Compound	System	Method	Remark	Net Bader charge on the adsorbate [e]	Work function change on adsorption [eV]	Highest harmonic wavenumber of the adsorbate [cm-1]
atomic Si adsorbed on Co/Si-terminated CoSi(100) precovered with 13.7 Si per nm²	1.17 nm² of surface per periodic cell	rev-vdW-DF2	the surface itself rearranges	0.04	0.03	257